Relaxed structures from a DFT study of the aqueous cleavage of the Sn-O bond of Sn(CH3)(OH)2-OSn(OH)2CH3 (a cluster model of a tin-oxo resist) by HF2⁻ with NH4⁺; 3 further explicit waters, its parts already together

They can include metastable forms and fragments. Learned potentials proposed many of the starting structures.

An intermediate (2 C, 2 F, 21 H, 1 N, 8 O and 2 Sn atoms, singlet), relaxed in B3LYP-D4 in a continuum of water:
36
pbc="F F F"
C -2.536 2.181 0.981
Sn -1.205 1.093 -0.275
O 0.186 0.414 3.17
O -0.234 2.584 -1.335
O 0.472 0.309 0.487
Sn 1.547 -1.323 0.085
C 2.728 -2.163 1.64
O -2.21 -0.908 0.536
O 1.436 -2.086 -1.791
F -0.161 -2.529 0.439
F 3.037 -0.108 -0.722
N 0.629 -0.123 -3.574
O -1.684 0.268 -2.057
O -2.38 -0.517 3.209
O 2.192 1.914 -2.316
H -3.518 1.691 0.959
H -2.123 2.163 1.998
H -2.6 3.211 0.606
H 0.333 0.417 2.184
H -0.207 3.407 -0.825
H 2.056 -2.517 2.433
H 3.405 -1.386 2.017
H 3.302 -3.001 1.22
H -1.509 -1.61 0.48
H 0.754 -2.777 -1.806
H 0.587 -0.3 -4.58
H -0.319 0.069 -3.176
H -1.452 -0.175 3.292
H 1.246 0.687 -3.358
H 1.003 -0.951 -3.05
H -2.166 -0.565 -1.937
H 0.273 1.339 3.443
H -2.365 -0.8 1.513
H -2.395 -1.342 3.717
H 1.337 2.207 -1.901
H 2.543 1.228 -1.706

An intermediate (2 C, 2 F, 21 H, 1 N, 8 O and 2 Sn atoms, singlet), relaxed in B3LYP-D4 in a continuum of water:
36
pbc="F F F"
C -0.916 -0.2 3.826
Sn -0.367 -0.61 1.796
O 1.067 -2.089 1.91
O -1.655 1.162 1.093
O 0.154 -0.558 -0.249
Sn 0.801 0.713 -1.885
C 1.102 2.044 -3.543
O 2.229 -0.765 -2.182
O 2.038 1.567 -0.427
F -0.827 1.872 -1.177
F -0.638 -0.463 -2.872
N -2.81 -0.94 -1.296
O -1.886 -1.849 1.107
O 3.187 -1.889 0.142
O 1.273 0.943 1.892
H -1.044 0.884 3.951
H -1.857 -0.723 4.046
H -0.115 -0.567 4.483
H 1.358 -2.219 2.825
H -1.364 1.501 0.189
H 1.779 1.568 -4.266
H 1.549 2.978 -3.172
H 0.133 2.255 -4.016
H 1.915 -1.43 -2.813
H 2.134 2.522 -0.56
H -3.458 -1.602 -1.733
H -3.294 -0.047 -1.16
H -2.489 -1.311 -0.354
H 0.303 -1.471 -0.539
H -1.984 -0.786 -1.92
H -2.569 -1.973 1.784
H 2.815 -1.492 -0.684
H -1.611 1.92 1.698
H 2.426 -1.941 0.769
H 1.017 1.741 2.38
H 1.602 1.253 0.955

An intermediate (2 C, 2 F, 21 H, 1 N, 8 O and 2 Sn atoms, singlet), relaxed in B3LYP-D4 in a continuum of water:
36
pbc="F F F"
C 3.916 0.176 0.216
Sn 1.892 -0.272 -0.332
O 1.221 0.123 1.82
O 1.407 1.924 -0.591
O -0.198 -0.371 -0.625
Sn -2.061 0.497 0.017
C -4.029 1.181 0.534
O -1.318 -0.103 1.904
O -0.959 2.282 0.183
F -2.641 -1.475 -0.374
F -2.266 0.856 -2.03
N -0.755 -2.76 1.245
O 1.945 -0.49 -2.386
O 1.692 -2.295 0.089
O -0.106 0.807 -3.701
H 3.925 1.075 0.848
H 4.496 0.35 -0.701
H 4.325 -0.681 0.768
H 0.202 0.082 1.934
H 0.434 2.137 -0.282
H -4.096 2.258 0.324
H -4.201 0.998 1.604
H -4.77 0.634 -0.065
H 1.498 0.996 2.141
H -1.397 3.001 -0.297
H -1.462 -2.723 0.494
H 0.213 -2.677 0.827
H -0.936 -1.912 1.819
H -0.397 -1.07 -1.266
H -0.85 -3.616 1.798
H 2.475 -2.633 0.55
H -0.859 0.81 -3.071
H 2.826 -0.281 -2.733
H -1.793 0.319 2.636
H 0.63 0.354 -3.221
H 1.996 2.5 -0.078

The products' complex (2 C, 2 F, 21 H, 1 N, 8 O and 2 Sn atoms, singlet), relaxed in B3LYP-D4 in a continuum of water:
36
pbc="F F F"
C -1.703 2.094 -3.23
Sn -1.374 0.897 -1.503
O -0.402 1.592 0.111
O -1.553 -1.129 -1.549
O -3.105 1.018 -0.368
Sn 1.497 -1.496 1.077
C 2.909 -2.979 1.643
O 2.057 0.437 0.741
O -0.45 -1.913 0.834
F 1.728 -1.666 -1
F 1.018 -0.845 3.002
N -2.588 -0.494 1.901
O 2.729 1.945 -1.407
O -0.598 1.377 2.876
O 0.745 0.352 -2.354
H -1.677 1.436 -4.109
H -0.897 2.838 -3.286
H -2.681 2.585 -3.141
H 0.513 1.239 0.18
H -1.053 -1.514 -2.286
H 2.517 -3.511 2.52
H 3.053 -3.667 0.8
H 3.852 -2.472 1.893
H -2.164 0.182 2.559
H -0.763 -1.727 -0.088
H -0.583 1.535 1.902
H -3.351 -1.009 2.346
H -1.819 -1.138 1.59
H -3.889 0.787 -0.889
H -2.927 0.041 1.058
H 3.6 1.712 -1.761
H 2.624 1.398 -0.587
H 0.013 0.617 2.996
H 2.185 0.892 1.589
H 1.434 1.041 -2.164
H 1.101 -0.457 -1.896

The reactants' complex (2 C, 2 F, 21 H, 1 N, 8 O and 2 Sn atoms, singlet), relaxed in B3LYP-D4 in a continuum of water:
36
pbc="F F F"
C 0.709 2.37 -2.612
Sn 1.185 0.388 -2.001
O 1.902 -0.356 -3.791
O -0.541 -1.842 0.635
O 0.514 0.791 0.071
Sn 0.435 -0.219 1.903
C 0.235 -1.494 3.603
O -1.62 0.622 2.077
O 2.324 -1.161 1.198
F -1.643 2.262 0.163
F -3.005 -1.287 1.117
N -2.717 0.165 -1.16
O 2.911 -0.101 -1.023
O 1.327 1.403 2.774
O -0.238 -1.078 -1.875
H 1.1 2.524 -3.626
H -0.384 2.474 -2.598
H 1.164 3.074 -1.904
H 2.135 -1.295 -3.734
H -0.421 -1.647 -0.34
H 0.927 -2.339 3.491
H -0.802 -1.853 3.645
H 0.478 -0.914 4.503
H -1.727 1.362 1.39
H 2.662 -0.766 0.31
H -3.48 0.291 -1.829
H -2.397 1.085 -0.769
H -3.014 -0.434 -0.354
H -0.249 1.435 0.036
H -1.902 -0.296 -1.613
H 3.049 -1.094 1.84
H 3.523 -0.574 -1.609
H 1.541 2.078 2.111
H -2.27 -0.098 1.79
H -0.181 -1.701 -2.617
H -1.531 -1.775 0.798
